{"compound": "Au2Ta", "space_group": "I4/mmm", "method": "DFT (r2SCAN)", "phonon-limited resistivity at 300 K [μΩ cm]": 10.3}
{"compound": "AlPt2NiFe2", "space_group": "P2/m", "method": "DFT (r2SCAN)", "density [g/cm³]": 12.22, "energy above competing phases [meV/atom]": 79, "cohesive energy [eV/atom]": 5.28, "states at Fermi level [per eV per atom]": 0.34}